Computed values

According to r2SCAN+rVV10, TiAl (001)/YSb (100) has an interface separation energy of 2.34 J/m^2, a minimum atom–atom distance between film and substrate of 2.78 Å and a contact potential difference Φ(TiAl) − Φ(YSb) of 0.61 eV.

According to r2SCAN+rVV10, Ru (0001) deposited on BeAl2O4 (100) (remark: this method failed a lab check: a work of adhesion's change between two substrates) has a work of interfacial separation per unit area of 1.74 J/m^2, a work of adhesion (limited to the metal's work of cohesion) of 1.74 J/m^2 and an equilibrium contact angle of 118 degrees.

At the r2SCAN+rVV10 level, HoTl (110)/InAs (110) (remark: this method failed a lab check: work of separation) shows an interface separation energy of 1.36 J/m^2.

At the r2SCAN+rVV10 level, Fm-3m Au(100) on P-3m1 SrZn2P2(0001) (remark: this method failed a lab check: work of separation) shows an interface separation energy of 1.50 J/m^2.

At the r2SCAN+rVV10 level, Sc2C (10-10)/YTaO4 (001) (remark: this method failed a lab check: work of separation) shows an interface separation energy of 1.54 J/m^2.

According to r2SCAN+rVV10, CuScO2 (10-10)/CuPN2 (110) has an interface separation energy of 1.63 J/m^2, a minimum atom–atom distance between film and substrate of 1.61 Å and a dipole potential step across the interface of -0.94 eV.

At the r²SCAN level, amorphous SiO2/predominantly crystalline HfO2 with an oxide layer of 50% promethium and 50% samarium at 10.9×10¹⁴ cations/cm² (remark: a learned potential made the glass; this method failed its lab check) shows a gate threshold voltage shift of -0.766 V, a thickness added by the inserted layer of 4.096 Å and a ΔE per cation vs. crystalline oxide of -0.196 eV.

According to r2SCAN+rVV10, R-3m Sb(0001) on Fd-3m La2Zr2O7(110) (remark: this method failed a lab check: work of separation) has an interface separation energy of 0.28 J/m^2.

At the r²SCAN level, OsB2 on top of AlAs (001) shows an interface energy of 1.92 J/m^2.

According to r2SCAN with HSE06's opening, amorphous SiO2/largely crystalline HfO2 with an oxide layer of 75% Y and 25% Sr (remark: a learned potential made the glass) has a theoretical slab band gap of 4.872 eV.

At the r2SCAN+rVV10 level, Ia-3 Lu2O3(110) on Fm-3m Ag(110) (remark: an idealized interface; this method failed its lab check) shows an inverse interfacial capacitance density in the optical limit of 1.0 m²/F and a ΔEOT (frozen ions) of 0.3 Å.

At the r2SCAN+rVV10 level, Al(111) on ReB2(11−20) (rhenium diboride structure) shows a work of interfacial separation per unit area of 3.62 J/m^2, a work of adhesion (limited to the metal's work of cohesion) of 2.06 J/m^2, an equilibrium contact angle of 0 degrees and a vertical distance across the interface of 1.83 Å.